{"formula": "α-cristobalite SiO2(101) surface with 4.9 single silanols/nm²", "case": "etch step (*NH)Si(CH3)3 + HCl(g) → *NH2 + SiCl(CH3)3(g) (HCl breaking the last Si-N back bond), in-plane cell area of 1.63 nm²", "xc": "r2SCAN+rVV10", "remark": "this method missed its lab check on barriers; a higher saddle may lie on the way; the saddle covers only a later part of the step; the saddle covers only part of the step", "reverse barrier from the adsorbed products [eV]": 0.94}